DFT results

KGaSi (space group P63/mmc) by DFT-PBEsol -> formation energy -0.12 eV per atom
Pb5Se4Te (space group R-3m) by DFT-r2SCAN -> formation energy -0.64 eV per atom
SnHg₃SeTe₃ (space group P4/mmm, No. 123) by OFR2 -> formation energy -0.12 eV per atom
TiSi₂S₆ (space group P3̄1m, No. 162) by DFT-PBEsol -> formation energy -0.73 eV per atom
Sc₄Sb₂AsTe (space group Cmmm, No. 65) by DFT-r2SCAN -> formation energy -1.33 eV per atom
Al₇Pt (space group Fm3̄m, No. 225) by r²SCAN+SOC -> formation energy -0.25 eV per atom
Bi2Si2O7 (space group C2/m) by MACE-MPA-0 (machine-learned potential) -> formation energy -2.28 eV per atom
AlGaZnS₃O (space group P1, No. 1) by SevenNet-0 (machine-learned potential) -> formation energy -1.14 eV per atom
ScPd2Mg2 (space group P-3m1) by DFT-PBEsol -> formation energy -0.60 eV per atom
BeRbSb (space group P6̄m2, No. 187) by DFT-HSE06 -> formation energy -0.28 eV per atom
Au₂Cs₃Cl₂Br₃ (space group I4/mmm, No. 139) by DFT-r2SCAN -> formation energy -1.30 eV per atom
ScKTeSe (space group P1, No. 1) by rev-vdW-DF2 -> formation energy -1.47 eV per atom
Rb2KCl3 (space group P-3m1) by DFT-HSE06 -> formation energy -2.05 eV per atom
TiHf₃CN₃ (space group P4/mmm, No. 123) by BEEF-vdW -> formation energy -1.51 eV per atom
Ti₄SeS (space group P6̄m2, No. 187) by DFT-HSE06 (remark: doubtful: it includes the strain energy of another functional's geometry) -> formation energy -0.96 eV per atom
InNiY₂ (space group P4/mmm, No. 123) by MACE-MPA-0 (machine-learned potential) -> formation energy -0.44 eV per atom
Al₄Ru₅Ta (space group P4/mmm, No. 123) by DFT-r2SCAN -> formation energy -0.72 eV per atom
ZrHfCa₂Sb₄ (space group P2/m, No. 10) by PET-MAD-S 1.6 (machine-learned potential) -> formation energy -0.95 eV per atom
Bi₂Sc₄AsTe (space group Cmmm, No. 65) by optB86b-vdW -> formation energy -1.01 eV per atom
Zn₂Hg₂MgTe₅ (space group I4̄m2, No. 119) by PET-MAD-S 1.6 (machine-learned potential) -> formation energy -0.53 eV per atom
Zr₃HfGeSi (space group C2, No. 5) by DFT-HSE06 -> formation energy -0.83 eV per atom
Cu₆Si₂N (space group Fm3̄m, No. 225) by DFT-PBEsol -> formation energy 0.21 eV per atom
ZnHgCd₂Te₂SeS (space group Pmm2, No. 25) by DFT-r2SCAN -> formation energy -0.54 eV per atom
CaAu2In (space group Fm-3m) by DFT (LDA) (remark: doubtful: it includes the strain energy of another functional's geometry) -> formation energy -0.60 eV per atom